First-principles data

| crystal | symmetry | system | theory | calculated band gap [eV] |
|---|---|---|---|---|
| NiCo2Pt | P4/mmm | - | HSE06 | 0.00 |
| W3Se4Te2 | P-3m1 | on the lattice of Zr3Se4Te2 | HSE06 | 0.00 |
| Ti4AlAsN2 | P-6m2 | - | AM05 | 0.00 |
| Lu₂N | R3̄m | fixed Sc₂N cell | HSE06 | 0.00 |
| Ba₂GaVO₆ | Fm3̄m | fixed Ba₂GaTaO₆ cell | r²SCAN0+SOC | 3.65 |
| Mg₂AsP₇ | P1 | +1% (001) biaxial strain | HSE06 | 1.10 |
| Al3BAs2P2 | Fmm2 | - | GW (G0W0 from r²SCAN) | 1.75 |
| Mg₂Y₂Cu₂As₃P | Cm | - | MS-PBEl | 0.41 |
| PrYO2 | R-3m | - | HISS | 0.00 |
| HfSiC₂ | Pmc2₁ | - | B3LYP | 1.48 |
| TaRhAgCu | F4̄3m | fixed TaRhCoCu cell | r²SCAN+rVV10 | 0.00 |
| NaAlI₄ | I4̄ | fixed CuAlI₄ cell | r²SCAN | 4.14 |